{"compound": "aluminum arsenide", "system": "indium dopant on an aluminum site, neutral charge state", "method": "HSE06 (partly with r2SCAN force constants) + T-matrix and Boltzmann transport", "remark": "the same calculation in r2SCAN missed its lab check", "critical defect density nc for a 10% loss of lattice thermal conductivity (LTC) at room temperature [cm⁻³]": 2.8e+18, "critical defect density nc for a 50% loss of lattice thermal conductivity (LTC) at room temperature [cm⁻³]": 5.3e+19}
{"compound": "InGaZnO4 in the amorphous state", "system": "O atom (neighbours Ga at 1.81 Å (which has 4 O), Ga at 1.82 Å (4 O), Zn at 1.96 Å (4 O)), no defects, quench #3", "method": "r²SCAN", "remark": "not checked against measurements; a learned potential made the glass", "O 1s binding energy shift in the initial-state approximation, relative to the O mean in the pristine film [eV]": -0.05}
{"compound": "8-formula-unit SrTiO3 perovskite supercell with 1 Ce substituted for Ti", "system": "stress-free, space group R3", "method": "r2SCAN+rVV10", "remark": "not checked against measurements", "mean bond distance around Sr [Å]": 2.697, "smallest nearest-neighbor distance around Sr [Å]": 2.502, "effective number of nearest neighbors around Sr": 9.7, "maximum displacement d_max of Sr from its ideal site [Å]": 0.22, "mean bond distance around Ti [Å]": 1.937, "smallest nearest-neighbor distance around Ti [Å]": 1.847}
{"compound": "SiH2I2(ads) → SiHI2(ads) + H(ads) on the Cu(111) surface", "method": "harmonic transition-state theory on optB88-vdW//rev-vdW-DF2", "remark": "the same calculation in rev-vdW-DF2 missed its lab check on barriers; the barrier may be far too high, as the path may not begin at the reactant's lowest pose; it probably has a faster way to split; only an estimate, as no saddle converged; a reactant or product has no intact minimum", "log10 of the reactive uptake coefficient per gas-surface collision at T = 300 °C": 0.0}
{"compound": "amorphous Ta2O5 with 4.7 OH per nm²", "system": "reaction O-H* + Ru(EtCp)2 → O-Ru(EtCp)* + EtCpH (Ru(EtCp)2 = bis(ethylcyclopentadienyl)ruthenium) at a full inhibitor layer of acetic acid (bound by AcOH + OH* → C2H3O2* + H2O; 3.9 per nm²), less one molecule per cell,, 1.27 nm² cell, gas at 10 Pa", "method": "transition-state theory on ωB97M-V//r2SCAN+rVV10", "remark": "not checked against measurements; one patch of a glass that a learned potential made; other bonds change too; the slab has a lower form; with estimated vibrations", "Arrhenius activation energy for desorption of the gaseous product at 250 °C [eV]": 1.09, "250 °C desorption rate constant of the gaseous product, as log10(k/s⁻¹)": 9.2}
{"compound": "gas-phase dissociation ZnEt2(py)⁻ → ZnEt(py)⁻ (as loosely held pieces) + C2H5", "system": "py: pyridine", "method": "ωB97M-V//ωB97X-D3(BJ)", "remark": "not checked against measurements", "ΔE of dissociation at 0 K [eV]": 2.59}
{"compound": "the fcc Rh(111) / 11 atomic planes of Ta-terminated rock-salt TaN(111) / fcc Rh(111) junction", "system": "listed from the bottom up, matched at 4:3:4 surface cells, strained by up to 0.1%, each crystal's close-packed rows turned from the last one's by 30° then 30°, the two leads twinned", "method": "r2SCAN + Landauer transport", "remark": "this method missed its lab check on sharp joins of pure metals; an idealized interface; it has moments that may be an artifact; a lower structure may exist", "RA [fΩ m²]": 1.78, "⟨R⟩, average electron reflection probability [%]": 79.8, "G/A (Landauer) [×10¹⁵ S/m²]": 0.4474}
{"compound": "dimerized Si(100) (2×1) fully covered by OH/H pairs, one per dimer, with the OH groups in line along one side of the row", "system": "Si atom (in a molecule with no bond to the surface; bonded to N and 3 C) of intact adsorbed SiMe3(NMe2), surface coverage 0.85 nm⁻²", "method": "r2SCAN+rVV10", "length of the Si–N bond [Å]": 1.77, "shortest Si–C bond length [Å]": 1.86, "distance from Si to its farthest bonded C neighbor [Å]": 1.87, "height above the topmost non-hydrogen atom of the adsorbate-free surface [Å]": 2.7}
{"compound": "pair of neutral He and Ca atoms in vacuum", "system": "lowest-energy electronic solution found, vs. two non-interacting atoms", "method": "scalar-relativistic Hartree-Fock", "remark": "not checked against measurements", "E_int at R = 0.05 Å [eV]": 8190.0, "E_int at R = 0.07 Å [eV]": 5231.4, "E_int at R = 0.1 Å [eV]": 3123.5, "E_int at R = 0.125 Å [eV]": 2212.5, "E_int at R = 0.15 Å [eV]": 1652.0, "E_int at R = 0.2 Å [eV]": 1022.2}
{"compound": "an isolated pair of neutral S and Cl atoms", "system": "lowest electronic state found, positive if the Cl end is positive", "method": "scalar-relativistic r2SCAN", "μ at 1 Å separation [D]": 1.09, "μ at 1.1 Å separation [D]": 1.15, "μ at 1.2 Å separation [D]": 1.19, "μ at 1.3 Å separation [D]": 1.20, "μ at 1.4 Å separation [D]": 1.17, "μ at 1.5 Å separation [D]": 1.09}
{"compound": "the gas-phase dissociation MoCl(NCMe) → Mo(NCMe) + Cl", "system": "NCMe: acetonitrile", "method": "r2SCAN-D4//ωB97X-D3(BJ)", "remark": "not checked against measurements; a ground state's spin is unsure", "D_0 [eV]": 4.51}
{"compound": "B20 cobalt monosilicide", "space_group": "P2_13", "system": "manganese dopant on a cobalt site", "method": "r²SCAN", "remark": "not checked against measurements", "lowest eigenvalue of the elastic dipole tensor (positive for lattice expansion) [eV]": 3.8, "P2, elastic dipole tensor eigenvalue with P1 ≤ P2 ≤ P3 (positive for expansion) [eV]": 3.8, "maximum eigenvalue of the elastic dipole tensor Pij (positive = expansive) [eV]": 4.1}